{"compound": "Co2 Ho1 Si2(001) surface", "space_group": "#139", "system": "terminated by half a layer of Ho, with Si beneath", "method": "r2SCAN meta-GGA", "work function [eV]": 2.80}
{"compound": "In1 Pd2 Y2(110) surface", "space_group": "#127", "system": "terminated by half a layer of Y, with 2 In beneath", "method": "r2SCAN meta-GGA", "work function [eV]": 3.81}
{"compound": "In1 Mn1 Pd2(111) surface", "space_group": "#225", "system": "terminated by half a layer of Mn, with Pd beneath", "method": "r2SCAN meta-GGA", "work function [eV]": 3.81}
{"compound": "Zr3NiPt2ZnAl2", "space_group": "Amm2", "system": "(011) surface, ending in half a plane of Zn over Pt", "method": "r2SCAN meta-GGA", "work function [eV]": 4.49}
{"compound": "Mn5Si3-type pentavanadium trisilicide(0001) surface", "system": "V₃Si₃-terminated, with 2 V beneath", "method": "r2SCAN meta-GGA", "work function [eV]": 4.66}
{"compound": "Zr2NiAs2", "space_group": "P63/mmc", "system": "(10-14) surface, ending in As over Zr", "method": "r2SCAN meta-GGA", "work function [eV]": 4.00}
{"compound": "Ag1 Er1 Pb1(101̄0) surface", "space_group": "#189", "system": "Ag-terminated, with Pb beneath", "method": "r2SCAN meta-GGA", "work function [eV]": 4.13}
{"compound": "Hf5 N2(331) surface", "space_group": "#15", "system": "Hf5 N2-terminated, with Hf5 N2 beneath", "method": "r2SCAN meta-GGA", "work function [eV]": 3.26}